DFT results

formula, case, method, remark, result
CH₃N(CH₃)CH₂CH* → N(CH₃)₂* + CH₂CH* step on the Ni/Si-terminated NiSi(010) slab (bulk axes ordered b < a < c), -, harmonic transition-state theory on optB88-vdW//rev-vdW-DF2, the same calculation in rev-vdW-DF2 missed its lab check on barriers, "lg(k_fwd/s⁻¹) at 200 °C 6.2; lg(k_fwd/s⁻¹) at 300 °C 7.6; lg(k_fwd/s⁻¹) at 400 °C 8.6; log10 of the site-normalized backward rate constant in s⁻¹ at unit coverages, 300 °C 2.4"
reaction Ru(EtCp)(dmpd)* → Ru(EtCp)* + dmpd* on Ru(0001) precovered with 3.8 NH per nm², "1.59 nm² cell, dmpd: 2,4-dimethylpentadienyl", harmonic transition-state theory on optB88-vdW//rev-vdW-DF2, "the same calculation in rev-vdW-DF2 missed its lab check on clean surfaces' barriers; the barrier may be too high, as the path starts above the reactants' lowest state; the path may rise further; only an estimate, as no saddle converged; may be too fast, as any rise to the separated fragments isn't counted", "lg(k_fwd/s⁻¹) at 200 °C -3.2; lg(k_fwd/s⁻¹) at 300 °C -0.4; lg(k_fwd/s⁻¹) at 400 °C 1.5; common logarithm of the reaction probability per surface collision from the gas phase at 300 °C, layer blocking not included -10.1"
reaction Ir(EtCp)(chd)* → Ir(EtCp)* + chd* on Ir(211), "chd: 1,3-cyclohexadiene", harmonic transition-state theory on RPBE//rev-vdW-DF2, "an adsorbate's ring lies on the surface, and has nearly left its metal; no saddle was found on the path", "lg(k_fwd/s⁻¹) at 200 °C 7.9; lg(k_fwd/s⁻¹) at 300 °C 9.0; lg(k_fwd/s⁻¹) at 400 °C 9.8; log10 of the site-normalized backward rate constant in s⁻¹ at unit coverages, 300 °C -6.7"
"SiH₄(ads) → SiH₃(ads) + H(ads) on NbSi₂(101̄2) (Si termination, F precoverage 16.3 nm⁻²)", 1.53 nm² cell, harmonic transition-state theory on rev-vdW-DF2, "this method missed its lab check on clean surfaces' barriers; the surface itself rearranges; it may split as it lands; the layer has a lower arrangement that the search missed; the layer rearranges into a higher form than its reference, and a lower one may exist; may include a further rebuilding of the surface", lg(k_fwd/s⁻¹) at 200 °C -5.4; lg(k_fwd/s⁻¹) at 300 °C -2.6; lg(k_fwd/s⁻¹) at 400 °C -0.6
cleavage of Si₃H₈* into SiH₃SiH₂SiH₂* + H* on a NiSi₂(111) slab terminated by Si and pre-covered by 1.7 PF₃ per nm², 1.15 nm² cell, harmonic transition-state theory on r²SCAN+rVV10//rev-vdW-DF2, "the same calculation in rev-vdW-DF2 missed its lab check on clean surfaces' barriers; only an estimate, as no saddle converged", "lg(k_fwd/s⁻¹) at 200 °C 5.8; lg(k_fwd/s⁻¹) at 300 °C 6.9; lg(k_fwd/s⁻¹) at 400 °C 7.7; common logarithm of the reaction probability per surface collision from the gas phase at 300 °C, layer blocking not included -4.9"
SiN(C(CH₃)(NCH₃))(CH₃)* → Me-amd* + Si* on Co(0001), "Me-amd: N,N'-dimethylacetamidinate", harmonic transition-state theory on rev-vdW-DF2, this method missed its lab check on barriers, "lg(k_fwd/s⁻¹) at 200 °C 10.3; lg(k_fwd/s⁻¹) at 300 °C 10.7; lg(k_fwd/s⁻¹) at 400 °C 10.9; log10 of the site-normalized backward rate constant in s⁻¹ at unit coverages, 300 °C 10.3"
reaction Mo(N(CH3)2)4* → Mo(CH3NCH2)(N(CH3)2)3* + H* on Si-terminated tetragonal MoSi2(112), -, harmonic transition-state theory on r²SCAN+rVV10//rev-vdW-DF2, the same calculation in rev-vdW-DF2 missed its lab check on barriers, "lg(k_fwd/s⁻¹) at 200 °C 1.7; log10 of the site-normalized backward rate constant in s⁻¹ at unit coverages, 300 °C -0.7; common logarithm of the reaction probability per molecule striking the surface from the gas at 300 °C 0.0"
bond-breaking step that turns adsorbed CH₂CHNCCH₂ into adsorbed CH₂CNCCH₂ plus hydrogen adatom on Co/Si-terminated CoSi₂(110), -, harmonic transition-state theory on rev-vdW-DF2, this method missed its lab check on barriers; the surface itself rearranges, lg(k_fwd/s⁻¹) at 200 °C 6.6; lg(k_fwd/s⁻¹) at 300 °C 7.9; lg(k_fwd/s⁻¹) at 400 °C 8.8